tetragonal HfIr$_{2}$Sn$_{2}$Sb in P$\bar{4}$m2, no. 115 by r2SCAN meta-GGA -> magnetic moment 0.00 μB/atom